Computed values

V_O close to the interface of SiO2 with unstrained Si0.5Ge0.5(001), 0.0 angstroms inside the SiO2 (amorphous) from interface 1 by TASK (remark: one site in one model; shallow levels aren't counted) -> stable charge state for EF from EV to EC in Si0.5Ge0.5 0.00 e